Task: estimate the a dielectric-dependent hybrid + SOC result for AgTa0.25Sb0.75O3/YScO3 on KTaO3(001) (remark: this method failed a lab check: barrier for electrons).
Answer: CBO (second layer relative to the first layer) 4.134 eV

Q: What does HSE06 + SOC give for the GaAs₀.₈₇₅P₀.₁₂₅–In₀.₅Ga₀.₅P heterointerface, coherently strained to (001)-oriented GaAs?
A: The CBO (second layer relative to the first layer) is 0.111 eV, the VBO (first layer relative to the second layer) is 0.428 eV, the calculated bandgap of the first layer is 1.401 eV and the calculated bandgap of the second layer is 1.940 eV.

Q: What does HSE06 + SOC give for MgSe0.875Te0.125/InAs on InAs(110) (remark: this method failed a lab check: barrier for electrons)?
A: The CBO (second layer relative to the first layer) is -1.256 eV.

Task: estimate the HSE06 + SOC result for the Al₀.₃₇₅Ga₀.₆₂₅N–In₀.₃₁₂₅Al₀.₄₃₇₅Ga₀.₂₅N heterointerface, coherently strained to (0001)-oriented In₀.₀₆₂₅Ga₀.₉₃₇₅N.
Answer: CBO (second layer relative to the first layer) -0.747 eV, calculated bandgap of the first layer 3.764 eV and calculated bandgap of the second layer 2.766 eV